formula; symmetry; system; theory; cell volume per atom [Å³ per atom]
V3Mo2; R-3m; -0.75% uniaxial strain along [0001]; PET-OMat-S (machine-learned potential); 14.3